DFT results

We ran r2SCAN+rVV10 on Ba2InAs2F [P212121] and found that its net spin moment is 0.00 μ_B/atom.

When KScZr₂N₄ [R3̄m, rhombohedral] is calculated with DFT (PBEsol), the net spin moment is 0.00 μ_B/atom.

When SrTh₃CN₃ [Pm3̄m, cubic] is calculated with hybrid DFT (HSE06), the net spin moment is 0.00 μ_B/atom.

We ran r2SCAN+rVV10 on MgB2N2 [R-3m] and found that its net spin moment is 0.00 μ_B/atom.

We ran r2SCAN+U on Ca₁₆SmCu₃₁O₆₄ [P1̄, triclinic] (remark: 4f moments left out) and found that its net spin moment is 0.00 μ_B/atom.

When AlSF₇ [P1̄, triclinic] is calculated with r2SCAN+rVV10, the net spin moment is 0.00 μ_B/atom.

We ran DFT (r2SCAN) on Ti₇MoN₈ [Immm, orthorhombic] and found that its net spin moment is 0.00 μ_B/atom.

We ran DFT (r2SCAN) on Sc₆Nb₁₂C₁₇ [P3̄1m, trigonal] (remark: the magnetic order is undecided) and found that its net spin moment is 0.02 μ_B/atom.

We ran DFT (r2SCAN) on BaGeN2 [Cmce] and found that its net spin moment is 0.00 μ_B/atom.

When PtZn₃ [Pm3̄m, cubic] is calculated with r2SCAN+rVV10, the net spin moment is 0.00 μ_B/atom.

We ran r2SCAN+U on Ba₁₀Ni₅Ta₄O₃₀ [R3̄m, rhombohedral] and found that its net spin moment is 0.00 μ_B/atom.

When HfZr2TiSi6Se2 [P4mm] is calculated with DFT (r2SCAN), the net spin moment is 0.00 μ_B/atom.

We ran DFT (r2SCAN) on LaMo₂Si₂C [P4/mmm, tetragonal] and found that its net spin moment is 0.00 μ_B/atom.

We ran DFT-LDA on scandium orthoaluminate [R3̄, rhombohedral] and found that its net spin moment is 0.00 μ_B/atom.

We ran DFT (PBEsol) on CsLa2Ir2Si7 [Cmcm] and found that its net spin moment is 0.00 μ_B/atom.

When Ru(CO)₂(CN)₂ [R3̄m, rhombohedral] is calculated with DFT (r2SCAN), the net spin moment is 0.00 μ_B/atom.

When MgZn₃Se₄ [I4̄2m, tetragonal] is calculated with r2SCAN+rVV10, the net spin moment is 0.00 μ_B/atom.

When Pd₅Se₄ [P2₁/c, monoclinic] is calculated with DFT (r2SCAN), the net spin moment is 0.00 μ_B/atom.

When MgInTe₂ [R3̄m, rhombohedral] is calculated with r2SCAN+rVV10, the net spin moment is 0.00 μ_B/atom.

We ran DFT (r2SCAN) on HfTiSiS2 [P4/nmm] (remark: the magnetic order is undecided) and found that its net spin moment is 0.00 μ_B/atom.

We ran DFT (r2SCAN) on Zr2CoAl3 [R-3m] and found that its net spin moment is 0.00 μ_B/atom.

When Ca₃Mg₂Ru₂Si₂ [I4/mmm, tetragonal] is calculated with r2SCAN+rVV10, the net spin moment is 0.00 μ_B/atom.

We ran DFT (r2SCAN) on Fe3Co4Zn [P4/mmm] and found that its net spin moment is 1.82 μ_B/atom.

We ran DFT (r2SCAN) on Y8HfN11 [P4mm] and found that its net spin moment is 0.00 μ_B/atom.

When In₂PbP₂ [P6₃/mmc, hexagonal] is calculated with r2SCAN+rVV10, the net spin moment is 0.00 μ_B/atom.

When KLaMgTeO₆ [Pc, monoclinic] is calculated with DFT (r2SCAN), the net spin moment is 0.00 μ_B/atom.

We ran DFT (r2SCAN) on double perovskite Ca₂AlTaO₆ and found that its net spin moment is 0.00 μ_B/atom.

We ran r2SCAN+U on trivanadium heptaoxide [I2₁2₁2₁, orthorhombic] and found that its net spin moment is 0.00 μ_B/atom.

When molybdenum(IV) telluride [R32, rhombohedral] is calculated with r2SCAN+D4, the net spin moment is 0.00 μ_B/atom.

When Cu7Sn6Bi2 [P-3m1] is calculated with DFT (r2SCAN), the net spin moment is 0.00 μ_B/atom.

When Ba₇NiNb₁₆O₄₈ [P1, triclinic] is calculated with r2SCANh, the net spin moment is 0.03 μ_B/atom.

We ran DFT (r2SCAN) on Co3Pt7Ga2 [P-3m1] and found that its net spin moment is 0.00 μ_B/atom.